DFT results

With PBE, we obtain for SnGe$_{3}$Se$_{2}$Te$_{2}$ (Pm) an average distance d$_{avg}$ from Se to the 3 nearest atoms of 2.734 Å.
Calculations on Sn$_{4}$S$_{6}$TeSe (Pm) with PBE+D3(BJ) yield an average distance d$_{avg}$ from Se to the 3 nearest atoms of 2.702 Å and an average distance d$_{avg}$ from Te to the 3 nearest atoms of 2.916 Å.
Calculations on ZrPbSe$_{2}$S (Cm) with rev-vdW-DF2 yield an average distance d$_{avg}$ from Se to the 3 nearest atoms of 2.759 Å.
With PBE+D3(BJ), we obtain for Ga4SeS2Te3 (Cm) an average distance d$_{avg}$ from Se to the 3 nearest atoms of 2.516 Å and an average distance d$_{avg}$ from S to the 3 nearest atoms of 2.562 Å.